Computed values

At the r2SCAN+U level, Ac2PuO6 in Pnnm shows a Pu local moment of 2.03 Bohr magnetons.

At the r²SCAN level, NASICON NaSn2P3O12 in R-3c, No. 167 shows an E_f of -2.27 eV per atom.

At the r²SCAN level, Cu3Si2 in R-3m, No. 166 shows an absorption cross section per unit volume of a small sphere in water from 400 to 700 nm of 9.3 μm²/μm³ and an absorption cross section per unit volume of a small sphere in water from 700 to 1350 nm of 3.2 μm²/μm³.

At the r2SCAN+U level, UGaRbCl6 in P-31c, No. 163 shows an in-plane (ab) hole effective mass of 3.7 mₑ.

According to r²SCAN, InAgHfMg in P4mm, No. 99 has an unsigned quadrupole coupling constant (QCC) of In of 119 MHz and a maximum indium nuclear quadrupole resonance (NQR) frequency of 19.8 MHz.

At the r²SCAN level, Zr2GaSi in P21/m shows a plasma energy of 3.69 eV, a square root of the mean-square Fermi velocity of 4.98 ×10⁵ m/s, a product of resistivity and mean free path of 18.4 ×10⁻¹⁶ Ω m², a smallest principal plasma frequency of 2.63 eV, a maximum Drude plasma frequency of 4.95 eV and a resistivity scaling figure of merit ρλ for the best axis of 10.3 ×10⁻¹⁶ Ω m².

At the r²SCAN level, BiCoSc in F-43m, No. 216 shows a magnitude of the Co spin magnetic moment with spin-orbit coupling of 1.13 Bohr magnetons.

At the r²SCAN level, NaC2N3 in P2_1/c, No. 14 shows an effective electron mass in the a direction of 3.0 mₑ.